Simulation summary

Q: What does DFT-LDA give for a neutral Ge vacancy defect (Vac_{Ge}) (site 1 of 2) in Y6Ge3Se2Te (space group C2/m) (simulation box of 36 atoms)?
A: The electronic density of states near the Fermi level (within about 0.4 eV) is 0.256 states/eV per atom.

Task: estimate the DFT (r2SCAN) result for Cd substituting for Au (Cd_{Au}) in intermetallic Y4AuCu2Zn (space group R-3m) (1 in every 4 substituted).
Answer: electronic density of states near the Fermi level (within about 0.4 eV) 0.659 states/eV per atom

Task: estimate the DFT (r2SCAN) result for a neutral native B interstitial (B_{i}) in magnesium boride (MgB) (space group R-3m) (simulation box of 52 atoms).
Answer: electronic density of states near the Fermi level (within about 0.4 eV) 0.213 states/eV per atom

Q: What does DFT (r2SCAN) give for a neutral Cu vacancy defect (Vac_{Cu}) (site 3 of 3) in intermetallic MgCu9Sn2 (space group C2/m) (simulation box of 36 atoms)?
A: The electronic density of states near the Fermi level (within about 0.4 eV) is 0.337 states/eV per atom.

Task: estimate the TM result for the neutral C interstitial (C_{i}) in intermetallic Sc2CoNiGa10 (space group P4/mmm) (simulation box of 28 atoms).
Answer: electronic density of states near the Fermi level (within about 0.4 eV) 0.338 states/eV per atom

Task: estimate the hybrid DFT (HSE06) result for Pd substituting for Ir in MgIrCuAl (space group F-43m) (1 in 8) (remark: doubtful).
Answer: electronic density of states near the Fermi level (within about 0.4 eV) 0.297 states/eV per atom

Q: What does BLYP give for Sc4C2SSe (space group P-6m2)?
A: The electronic density of states near the Fermi level (within about 0.4 eV) is 0.095 states/eV per atom.

Q: What does HISS give for Al substituting for Co (Al_{Co}) (site 1 of 3) in lanthanum cobalt nickel silicide (La2Co3NiSi4) (space group C222) (1 in every 9 substituted) (remark: doubtful: the cell isn't fully relaxed)?
A: The electronic density of states near the Fermi level (within about 0.4 eV) is 0.259 states/eV per atom, the degree of spin polarisation around EF is 1.88 %, the net spin magnetization integrated over the cell is 14.37 Bohr magnetons and the maximum site-projected spin moment is 1.919 Bohr magnetons.

Q: What does HSE06+D3(BJ) give for Zn substituting for Nb (site 1 of 2) in NbSe2 (space group P63/mmc) (1 in 12)?
A: The electronic density of states near the Fermi level (within about 0.4 eV) is 0.470 states/eV per atom.

Q: What does HISS give for a neutral Ru vacancy defect (Vac_{Ru}) in intermetallic Sc3RuAg2 (space group P4/mmm) (simulation box of 24 atoms)?
A: The electronic density of states near the Fermi level (within about 0.4 eV) is 0.507 states/eV per atom.

Q: What does DFT (PBEsol) give for Bi substituting for Se in USiSe (space group I4/mmm) (25% Bi)?
A: The electronic density of states near the Fermi level (within about 0.4 eV) is 1.782 states/eV per atom, the degree of spin polarisation around EF is 60.40 %, the net spin magnetization integrated over the cell is 5.73 Bohr magnetons and the maximum site-projected spin moment is 1.519 Bohr magnetons.

Task: estimate the BEEF-vdW result for a neutral Rh vacancy in RhNi (space group I41/amd) (36-atom cell).
Answer: electronic density of states near the Fermi level (within about 0.4 eV) 1.746 states/eV per atom

Q: What does OFR2 give for Nb substituting for Ti (Nb_{Ti}) in intermetallic Ti2V3Fe (space group R-3m) (Nb doping level: 25%)?
A: The electronic density of states near the Fermi level (within about 0.4 eV) is 0.834 states/eV per atom.

Q: What does DFT (PBEsol) give for Sc4HfN4 (space group R-3m)?
A: The electronic density of states near the Fermi level (within about 0.4 eV) is 0.341 states/eV per atom.

Task: estimate the HSE06+D3(BJ) result for NbW3S7Te (space group P3m1).
Answer: electronic density of states near the Fermi level (within about 0.4 eV) 0.173 states/eV per atom

Task: estimate the DFT (r2SCAN) result for Nb substituting for Ti in Ti2GaN (space group P63/mmc) (1 in 16).
Answer: electronic density of states near the Fermi level (within about 0.4 eV) 0.415 states/eV per atom